Ti-Ni compound Ti$_{5}$Ni$_{11}$ (Amm2)
functional: r2SCAN
magnetic moment: 0.0 μB/atom

VMnNi6 (P4/mmm)
functional: r2SCAN+rVV10
magnetic moment: 0.6 μB/atom

Be$_{3}$SiO$_{5}$ (P2$_{1}$)
functional: r2SCAN
magnetic moment: 0.0 μB/atom

Cs$_{7}$Na$_{5}$Ce$_{4}$F$_{24}$ (cesium sodium cerium fluoride) (R3m)
functional: r2SCAN+U
remark: the magnetic order is undecided
magnetic moment: 0.1 μB/atom

Th3Ti2N6 (I4/mmm)
functional: r2SCAN
magnetic moment: 0.0 μB/atom

TlCaF$_{3}$ (thallium calcium fluoride) (P4/nmm)
functional: HSE06
magnetic moment: 0.0 μB/atom

CsCoFeO4 (P63)
functional: r2SCAN+U
magnetic moment: 0.0 μB/atom

TlScS$_{2}$ (thallium scandium sulfide) (P6$_{3}$/mmc)
functional: HSE06
magnetic moment: 0.0 μB/atom

Rb2NbCl6 (I4/mmm)
functional: r2SCAN
magnetic moment: 0.0 μB/atom

LiSrCl$_{3}$ (lithium strontium chloride) (P6$_{3}$/m)
functional: r2SCAN+rVV10
magnetic moment: 0.0 μB/atom

Li$_{4}$Ge (lithium germanide) (Pnma)
functional: r2SCAN
magnetic moment: 0.0 μB/atom

AgBi$_{2}$O$_{2}$Cl$_{3}$ (P4/nmm)
functional: r2SCAN+rVV10
magnetic moment: 0.0 μB/atom

NaMnF$_{3}$ (sodium manganese trifluoride) (P1)
functional: r2SCAN
magnetic moment: 0.7 μB/atom

Sr$_{2}$Ga$_{3}$Si (strontium gallium silicide) (P$\bar{6}$m2)
functional: r2SCAN
magnetic moment: 0.0 μB/atom

Ra$_{2}$PbO$_{4}$ (radium lead oxide) (Pnma)
functional: r2SCAN
magnetic moment: 0.0 μB/atom

ordered SrBr$_{0.5}$Cl$_{1.5}$ (Pn$\bar{3}$m)
functional: r2SCAN
magnetic moment: 0.0 μB/atom